orthorhombic Rb3AgNa2Li2Te4 (space group #42) was studied in DFT (r2SCAN), where its formation energy from the elements equals -0.99 eV atom⁻¹.

Within hybrid DFT (HSE06), hexagonal ScFeSb (space group #186) (remark: doubtful: it includes the strain energy of another functional's geometry) is found to have a formation energy from the elements of -0.52 eV atom⁻¹.

Within DFT-LDA, Ba2Au4InSi3 (space group P-4m2) is found to have a formation energy from the elements of -0.54 eV atom⁻¹.

Within DFT (r2SCAN), trigonal PtCoNi (space group #156) is found to have a formation energy from the elements of 0.03 eV atom⁻¹.

Within DFT (PBEsol), Pt4Ni3 (space group R3) (spins ferromagnetic) is found to have a formation energy from the elements of -0.05 eV atom⁻¹.

orthorhombic BaPb2Te2Se (space group #71) was studied in DFT-LDA (remark: doubtful: it includes the strain energy of another functional's geometry), where its formation energy from the elements equals -0.85 eV atom⁻¹.

Within PET-OMat-S (machine-learned potential), Sc2Au (space group I4/mmm) is found to have a formation energy from the elements of -0.51 eV atom⁻¹.

tetragonal AlMnPd6 (space group #123) was studied in DFT (PBEsol), where its formation energy from the elements equals -0.41 eV atom⁻¹.